compound  symmetry  system  theory  adsorption energy of H by HSE06+D4 [eV]
Rh2Zr4N  Fd-3m  (111) facet  the study of adsorption in HSE06+D4 (starting from r²SCAN's structures)  -1.31
sulvanite TaCu3S4  -  (100) facet  the study of adsorption in HSE06+D4 (starting from r²SCAN's structures)  0.90